DFT results

When positive charge carriers (holes) in Al₂Ge₄Sr₃ (C2/m, #12) is calculated with HSE06 + spin-orbit coupling, the Seebeck coefficient (1e+18 cm⁻³ doping, 900 K) is -15 uV/K, the Seebeck coefficient (1e+19 cm⁻³ doping, 900 K) is -1 uV/K, the Seebeck coefficient (1e+20 cm⁻³ doping, 900 K) is 91 uV/K and the Seebeck coefficient (1e+21 cm⁻³ doping, 900 K) is 75 uV/K.